An O vacancy holding one H (charge 0; as H on metal; the missing O was bonded to 2 In and 1 Ga; nearest metals Ga at 1.8 Å, In at 2.2 Å, In at 2.4 Å, Ga at 3.3 Å and Zn at 3.3 Å) in low-density non-crystalline InGaZnO4 (mass density 4.75 g/cm³) was studied in HSE06 on r2SCAN geometries (remark: not checked against measurements; a learned potential made the glass; it may ionize in a larger cell; this form is never the stable one in HSE06), where its root-mean-square width of the entire electron spin resonance spectrum arising from indium, gallium and hydrogen hyperfine interactions equals 132.7 mT, its standard deviation of the complete electron paramagnetic resonance line shape from hyperfine coupling to all indium, gallium and hydrogen nuclei but the single largest contributor equals 95.4 mT and its fractional spin participation ratio in a supercell of approximately 170 atoms equals 0.039. Within r2SCAN, an O vacancy (charge +1; the missing O was bonded to 2 In and 2 Ga; nearest metals Ga at 1.7 Å, In at 2.0 Å, In at 2.4 Å, Ga at 2.5 Å and Ga at 3.4 Å) in amorphous In-Ga oxide (In:Ga = 1:2) (remark: not checked against measurements; a learned potential made the glass; this form is never the stable one in HSE06) is found to have a root-mean-square width of the entire electron spin resonance spectrum arising from indium, gallium and hydrogen hyperfine interactions of 122.2 mT, a standard deviation of the complete electron paramagnetic resonance line shape from hyperfine coupling to all indium, gallium and hydrogen nuclei but the single largest contributor of 44.4 mT and a fractional spin participation ratio in a supercell of approximately 180 atoms of 0.050. An O vacancy holding one H (charge 0; as H on metal; the missing O was bonded to 1 In and 3 Ga; nearest metals Ga at 1.7 Å, In at 2.2 Å, Ga at 2.3 Å, Ga at 2.4 Å and Ga at 3.0 Å) in amorphous multicomponent oxide with In, Ga and Zn cations in a mole ratio of 1:3:2 was studied in HSE06 on r2SCAN geometries (remark: not checked against measurements; a learned potential made the glass; this form is never the stable one in HSE06), where its root-mean-square width of the entire electron spin resonance spectrum arising from indium, gallium and hydrogen hyperfine interactions equals 184.6 mT, its standard deviation of the complete electron paramagnetic resonance line shape from hyperfine coupling to all indium, gallium and hydrogen nuclei but the single largest contributor equals 62.7 mT and its fractional spin participation ratio in a supercell of approximately 170 atoms equals 0.043. Within HSE06 on r2SCAN geometries, interstitial H (charge 0; with a neutral H atom or a hole on O) in non-crystalline Ga2O3 (remark: not checked against measurements; a learned potential made the glass; such forms are almost never the stable ones; some sites aren't minima in HSE06; some sites ionize in HSE06) is found to have a second-moment width √M_2 of the whole EPR spectrum from In, Ga and H hyperfine couplings (mean value for 7 sites) of 20.6 mT, a total In, Ga and H hyperfine broadening of the ESR signal (1σ), lowest of 7 sites of 16.3 mT, a total In, Ga and H hyperfine broadening of the ESR signal (1σ), highest of 7 sites of 24.9 mT and a site-to-site variability (1σ) of the overall EPR envelope width, taken as a standard deviation, from In, Ga and H hyperfine structure (7 sites) of 3.7 mT. Within LAK on r2SCAN geometries, an O vacancy (charge +1; the missing O was bonded to 3 Ga; nearest metals Ga at 1.6 Å, Ga at 2.0 Å, Ga at 2.1 Å, Zn at 3.1 Å and Ga at 3.1 Å) in amorphous GaZnO_x (Ga/Zn = 5/1) (remark: not checked against measurements; a learned potential made the glass; this form is never the stable one in HSE06) is found to have a root-mean-square width of the entire electron spin resonance spectrum arising from indium, gallium and hydrogen hyperfine interactions of 134.6 mT, a standard deviation of the complete electron paramagnetic resonance line shape from hyperfine coupling to all indium, gallium and hydrogen nuclei but the single largest contributor of 6.5 mT and a fractional spin participation ratio in a supercell of approximately 170 atoms of 0.027. An O vacancy (charge +1; the missing O was bonded to 1 In, 1 Ga and 1 Zn; nearest metals Ga at 1.7 Å, In at 2.3 Å, Zn at 2.4 Å, In at 2.9 Å and Zn at 3.2 Å) in amorphous multicomponent oxide with In, Ga and Zn cations in a mole ratio of 4:2:3 was studied in HSE06 on r2SCAN geometries (remark: not checked against measurements; a learned potential made the glass; it may ionize in a larger cell; this form is never the stable one in HSE06), where its root-mean-square width of the entire electron spin resonance spectrum arising from indium, gallium and hydrogen hyperfine interactions equals 76.6 mT, its standard deviation of the complete electron paramagnetic resonance line shape from hyperfine coupling to all indium, gallium and hydrogen nuclei but the single largest contributor equals 32.2 mT and its fractional spin participation ratio in a supercell of approximately 170 atoms equals 0.038. An O vacancy (charge +1; the missing O was bonded to 1 In and 2 Ga; nearest metals Ga at 1.6 Å, Ga at 2.0 Å, In at 2.5 Å, Zn at 3.4 Å and Zn at 3.5 Å) in amorphous In-Ga-Zn oxide (In:Ga:Zn = 2:1:2) was studied in LAK on r2SCAN geometries (remark: not checked against measurements; a learned potential made the glass; the structure isn't a minimum in HSE06; it may ionize in a larger cell; this form is never the stable one in HSE06), where its root-mean-square width of the entire electron spin resonance spectrum arising from indium, gallium and hydrogen hyperfine interactions equals 116.7 mT, its standard deviation of the complete electron paramagnetic resonance line shape from hyperfine coupling to all indium, gallium and hydrogen nuclei but the single largest contributor equals 11.1 mT and its fractional spin participation ratio in a supercell of approximately 160 atoms equals 0.029. Within r2SCAN, an O vacancy (charge +1; the missing O was bonded to 3 In and 1 Zn; nearest metals In at 1.9 Å, Zn at 2.2 Å, In at 2.3 Å, In at 2.4 Å and Ga at 3.3 Å) in amorphous In-Ga-Zn oxide (In:Ga:Zn = 2:1:1) (remark: not checked against measurements; a learned potential made the glass; this form is never the stable one in HSE06) is found to have a root-mean-square width of the entire electron spin resonance spectrum arising from indium, gallium and hydrogen hyperfine interactions of 295.4 mT, a standard deviation of the complete electron paramagnetic resonance line shape from hyperfine coupling to all indium, gallium and hydrogen nuclei but the single largest contributor of 56.4 mT and a fractional spin participation ratio in a supercell of approximately 170 atoms of 0.050. An O vacancy (charge +1; the missing O was bonded to 1 In, 2 Ga and 1 Zn; nearest metals Ga at 1.8 Å, Ga at 2.3 Å, In at 2.3 Å, Zn at 2.8 Å and Ga at 3.4 Å) in amorphous multicomponent oxide with In, Ga and Zn cations in a mole ratio of 2:3:1 was studied in HSE06 on r2SCAN geometries (remark: not checked against measurements; a learned potential made the glass; this form is never the stable one in HSE06), where its root-mean-square width of the entire electron spin resonance spectrum arising from indium, gallium and hydrogen hyperfine interactions equals 97.8 mT, its standard deviation of the complete electron paramagnetic resonance line shape from hyperfine coupling to all indium, gallium and hydrogen nuclei but the single largest contributor equals 64.5 mT and its fractional spin participation ratio in a supercell of approximately 170 atoms equals 0.037. Within LAK on r2SCAN geometries, interstitial H (charge 0; as H on metal; nearest metals Zn at 1.7 Å, In at 2.0 Å, Zn at 2.7 Å, In at 2.8 Å and Zn at 3.2 Å) in amorphous multicomponent oxide with In, Ga and Zn cations in a mole ratio of 1:1:4 (remark: not checked against measurements; a learned potential made the glass; the structure isn't a minimum in HSE06; this form is never the stable one in HSE06) is found to have a root-mean-square width of the entire electron spin resonance spectrum arising from indium, gallium and hydrogen hyperfine interactions of 22.0 mT, a standard deviation of the complete electron paramagnetic resonance line shape from hyperfine coupling to all indium, gallium and hydrogen nuclei but the single largest contributor of 9.2 mT and a fractional spin participation ratio in a supercell of approximately 160 atoms of 0.101. Within LAK on r2SCAN geometries, an O vacancy (charge +1; the missing O was bonded to 2 Ga and 2 Zn; nearest metals Ga at 1.8 Å, Zn at 2.2 Å, Zn at 2.4 Å, Ga at 3.0 Å and Zn at 3.1 Å) in amorphous multicomponent oxide with In, Ga and Zn cations in a mole ratio of 1:3:6 (remark: not checked against measurements; a learned potential made the glass; it may ionize in a larger cell; this form is never the stable one in HSE06) is found to have a root-mean-square width of the entire electron spin resonance spectrum arising from indium, gallium and hydrogen hyperfine interactions of 73.2 mT, a standard deviation of the complete electron paramagnetic resonance line shape from hyperfine coupling to all indium, gallium and hydrogen nuclei but the single largest contributor of 14.8 mT and a fractional spin participation ratio in a supercell of approximately 150 atoms of 0.045. Within LAK on r2SCAN geometries, an O vacancy (charge +1; the missing O was bonded to 2 Ga and 2 Zn; nearest metals Zn at 1.7 Å, Ga at 1.8 Å, Ga at 2.2 Å, Zn at 2.9 Å and Ga at 3.6 Å) in amorphous GaZnO_x (Ga/Zn = 1/2) (remark: not checked against measurements; a learned potential made the glass; this form is never the stable one in HSE06) is found to have a root-mean-square width of the entire electron spin resonance spectrum arising from indium, gallium and hydrogen hyperfine interactions of 44.3 mT, a standard deviation of the complete electron paramagnetic resonance line shape from hyperfine coupling to all indium, gallium and hydrogen nuclei but the single largest contributor of 1.6 mT and a fractional spin participation ratio in a supercell of approximately 160 atoms of 0.057.